compound	symmetry	case	theory	result
Rb2NaLiZn2Se4	C222, No. 21	-	optB88-vdW	electron effective mass 0.18 m0
In2Ga2As3Sb	P3m1	+1.6% uniaxial strain along [1-100]	r²SCAN	unit-cell parameter a 4.273 Å; unit-cell parameter c 14.02 Å; density 5.419 g/cm3; average nearest-neighbor distance 2.556 Å; minimum first-shell distance around Sb 2.738 Å; maximum first-shell bond length around antimony 2.822 Å